cobalt metal in P6₃/mmc, #194, cleavage through a sheet of Hf on Co sites in the (0001) plane, Γ_Hf = 4.78 nm⁻² (1 per 4 primitive 2D cells), cell charge q = 0, cleaved between atomic planes spaced by 1.98 Å
functional: PBEsol
remark: this method missed its lab check
E_seg per Hf atom (bulk → relaxed cleavage surface, negative values weaken cohesion): -0.87 eV
relative change in relaxed W_sep vs. the pure crystal: -13.2 %